{"compound": "diamond cubic silicon", "space_group": "#227", "system": "bismuth-boron pair (BiSi–BSi), charge 0, C3v symmetry", "method": "r2SCAN meta-GGA", "mean distance from B to 3 Si neighbours (for the defect's B, 64-site cell, one k-point) [Å]": 2.067, "net spin moment [μB]": 0}
{"compound": "fcc iridium (111) surface with one adsorbed oxygen atom per cell", "system": "102 Å² surface cell", "method": "r²SCAN + Boltzmann transport", "remark": "this method missed its lab check", "diffuseness 1 - p of electron scattering (share of drift momentum lost, 0 if specular)": 0.705, "added resistivity times thickness per surface of a thick film [μΩ cm nm]": 4.13, "diffuse-scattering cross-section per defect [Å²]": 20.4, "rise in resistivity times thickness over the clean surface's, scaled to one defect per nm² [μΩ cm nm]": 1.20}
{"compound": "Mo(HN(CH3)2)(N(CH3)2)N adsorbed on Mo/N-terminated β-Mo2N(001)", "method": "rev-vdW-DF2", "net Bader charge on the adsorbate [e]": -0.55, "work function change on adsorption (one adsorbate per 1.08 nm²) [eV]": -1.38, "highest harmonic wavenumber of the adsorbate [cm-1]": 3325}
{"compound": "interstitial oxygen in amorphous InGaZnO4", "system": "at a site where it rests at charge 0 as a peroxide ion, with O bonded to Ga at 1.96 Å, Zn at 2.07 Å, In at 2.38 Å, and O bonded to Ga at 2.05 Å, Ga at 2.12 Å, In at 2.38 Å", "method": "HSE06 (relaxed in HSE06)", "remark": "a learned potential made the glass; not checked against measurements, and a related check on crystals missed; one site in one model; includes a lasting rearrangement of the glass", "effective correlation energy U [eV]": -0.75}
{"compound": "EtNH2 adsorbed on fluorinated α-Al2O3(0001), with 15.3 bridging F per nm²", "system": "coverage 0.73 per nm², intact", "method": "r²SCAN+rVV10", "shortest nonbonded distance from adsorbate N to surface Al [Å]": 3.21}
{"compound": "second transition state in the aqueous cleavage of the Si-N bond of SiF-NH at a corner of the cage Si4(NH)6, whose other corners bear H (a cluster model of silicon nitride) by H3PO4", "system": "3 further explicit waters, etchant at 1 mol/L, associative path; at this point: Si-N breaks", "method": "B3LYP-D4/C-PCM", "Si-N distance (bond to the leaving group) [Å]": 2.338, "magnitude of the imaginary frequency [cm-1]": 95}
{"compound": "clean Ru(0001)", "system": "I atom (bonded to 3 Ru of the surface; one of 2 alike) of reacted SiH2I2 (split into Si (on Ru), 2 × H (on Ru) and 2 × I (on Ru)), coverage 0.99 per nm²", "method": "r²SCAN ΔSCF on r²SCAN+rVV10 geometries", "remark": "not checked against measurements; other products may be lower", "core-level I 3d5/2 binding-energy shift (relative to I bonded to Si in gaseous SiH2I2, after adding the adsorbate-free surface's work function) [eV]": -1.70, "initial-state part of the I 3d5/2 shift (relative to I bonded to Si in gaseous SiH2I2, after adding the adsorbate-free surface's work function) [eV]": 1.34, "final-state (screening) part of the I 3d5/2 shift (relative to I bonded to Si in gaseous SiH2I2, after adding the adsorbate-free surface's work function) [eV]": -3.04}
{"compound": "unpassivated a-HfO2 slab without adsorbates", "system": "reaction Hf(NMe2)4 → Hf(NMe2)3* + NMe2* (Hf(NMe2)4 = tetrakis(dimethylamido)hafnium), 1.19 nm² cell, gas at 10 Pa", "method": "transition-state theory on HSE06-D3(BJ)//r²SCAN+rVV10", "remark": "r2SCAN+rVV10 missed its lab check on sticking probabilities; one patch of a glass that a learned potential made; other bonds change too; the adsorbed molecule has a nearly broken bond", "Arrhenius activation energy of the reaction from the adsorbed state (250 °C) [eV]": 0.39, "log10 of the rate constant of the reaction from the adsorbed state in s⁻¹ (250 °C)": 9.7}
{"compound": "silver (Ag)", "space_group": "#225", "system": "hop of a single Zn impurity into an adjacent Ag vacancy, 2.9 Å jump with fractional vector 0, 0.5, 0.5", "method": "LAK + a wind-force scattering model", "remark": "the same calculation in r2SCAN missed its lab check", "electron-wind coefficient K, the wind's effective charge times the resistivity (negative if pushed along the electron flow) (current along the jump) [μΩ cm]": -235}
{"compound": "initially bare InP(110), after adsorbing 8.2 H per nm²", "system": "1.47 nm² cell", "method": "RPBE//r²SCAN+rVV10", "remark": "r2SCAN+rVV10 missed its lab check on level shifts", "shift of the vacuum level from the unmodified surface (against the potential deep in the slab) [eV]": -0.10}
{"compound": "SiCl3F adspecies on the Si-terminated (011) surface of IrSi (cell axes b < a < c)", "method": "rev-vdW-DF2", "zero-point energy change on adsorption [eV]": 0.02, "net Bader charge on the adsorbate [e]": -0.04, "work function change on adsorption (one adsorbate per 1.57 nm²) [eV]": 0.03, "highest harmonic wavenumber of the adsorbate [cm-1]": 896}
{"compound": "gas-phase reaction InMe2(SiH3) → InMe(SiH3) + Me", "method": "ωB97M-V//PBE0-D3(BJ)", "remark": "not checked against measurements", "bond dissociation enthalpy at 298 K [kJ/mol]": 265.5, "Gibbs energy of reaction at 298 K and 1 bar [kJ/mol]": 225, "Gibbs energy of reaction at 500 K and 1 bar [kJ/mol]": 195, "Gibbs energy of reaction at 700 K and 1 bar [kJ/mol]": 165}